DFT results

| crystal | space group | case | theory | remark | electron affinity (EA) [eV] | lab value |
|---|---|---|---|---|---|---|
| potassium monophosphide (KP) | P212121, no. 19 | (100) facet, film 6.0 angstroms in thickness | MS-PBEl | - | 1.48 | - |
| Sr2ScSbO6 | - | slab model of the (010) surface, ≈11 Å thick, O → Se substitution at the outermost O sites | PBEsol | - | 5.28 | - |
| HgZn3STe3 | P3m1 | (11-20) surface, 8.5 Å film | r²SCAN | - | 3.69 | - |
| anti-CdCl2-type Cs2O | R-3m | (11-20) surface, 12.4 Å film | LDA | - | 1.74 | Cs2O (R-3m): electron affinity = 0.6 eV (n-type) |
| FrTlCl3 | Fm-3m, no. 225 | (110) facet, film 11.7 angstroms in thickness | r²SCAN | - | 5.07 | - |
| YScIn2N4 | P21/m, no. 11 | (010) facet, film 8.3 angstroms in thickness | HSE06 | - | 3.47 | - |
| Cs2MoOF5 | - | slab model of the (100) surface, film thickness ~10 Å, {110}-oriented with respect to the parent cubic axes, Cl in place of the outermost F | PBEsol | - | 4.21 | - |
| BaCaO2 | Pnma, no. 62 | (010) facet, film 9.2 angstroms in thickness | HSE06 | - | 0.81 | - |
| HgP2 | P43212 | (001) surface, 19.6 Å film | LDA | - | 3.49 | - |
| CrSnO4 | I-4m2, no. 119 | (100) facet, film 7.6 angstroms in thickness | r²SCAN+rVV10 | - | 5.27 | - |
| GeSi3 | Pmmn, no. 59 | (001) facet, H-capped slab of thickness 21.9 Å | LDA | doubtful: the cell isn't fully relaxed | 4.14 | - |
| Ge2Si | P2/m, no. 10 | (100) facet, H-capped slab of thickness 10.3 Å | PBEsol | - | 3.49 | - |
| digallium pentatelluride (Ga2Te5) | I4/m, no. 87 | (101) facet, film 5.1 angstroms in thickness | HSE06 | - | 4.20 | - |
| K2CdSnS4 | C2, no. 5 | (100) facet, film 10.6 angstroms in thickness | HISS | - | 3.35 | - |
| Cr4SnS8 | F-43m, no. 216 | (001) facet, film 10.0 angstroms in thickness | HSE06 | - | 5.33 | - |
| SrThBr6 | - | freestanding sheet | HSE06 | - | 3.57 | - |
| MgCdSSe | Cm, no. 8 | (010) facet, film 8.3 angstroms in thickness | LDA | - | 4.13 | - |
| LaIrCoO6 | P312 | (11-20) surface, 5.0 Å film | PBEsol | doubtful | 5.35 | - |
| ZrSn2S4Se2 | C2/m, no. 12 | freestanding sheet, 2 ML | LDA | - | 5.93 | - |
| Hf3Zr2S2Se8 | Cm | sheet, 1 layer | HSE06+D3(BJ) | - | 4.90 | - |
| InAl3As4 | P3m1, no. 156 | (11-20) facet, film 4.1 angstroms in thickness | PBEsol | - | 3.75 | - |
| B5N4P | I-4, no. 82 | (100) facet, film 6.0 angstroms in thickness | HSE06 | - | 3.63 | - |
| LiMgInO3 | Imm2 | (010) surface, 4.3 Å film | HSE06 | - | 2.70 | - |
| Rb2SrSnTe4 | I-42m, no. 121 | (001) facet, film 19.9 angstroms in thickness | PBEsol+D3(BJ) | - | 4.00 | - |
| Pb3Sn2S5 | C2/m, no. 12 | (010) facet, film 8.2 angstroms in thickness | HSE06 | - | 3.18 | - |
| CdSn4Se5 | I4/m, no. 87 | (100) facet, film 9.3 angstroms in thickness | HSE06 | - | 3.47 | - |
| Pb3SnS3Se | R3m, no. 160 | (11-20) facet, film 10.4 angstroms in thickness | r²SCAN | doubtful: the cell's symmetry or starting geometry may have kept it from a lower structure | 3.67 | - |
| Cd2Zn3S4Se | Imm2, no. 44 | (100) facet, film 5.9 angstroms in thickness | PBEsol | - | 3.95 | - |
| ScInS2 | R-3m | (11-20) surface, 3.7 Å film | TASK | - | 2.79 | - |
| Ga3N2P | P31m, no. 157 | (10-10) facet, film 10.2 angstroms in thickness | HSE06 | - | 3.88 | - |
| NaAg2Cl3 | I4/mmm, no. 139 | (001) facet, film 16.4 angstroms in thickness | r²SCAN+rVV10 | - | 3.93 | - |
| Hg3Zn2Te5 | C2, no. 5 | (100) facet, film 15.0 angstroms in thickness | r²SCAN+D3(BJ) | - | 4.26 | - |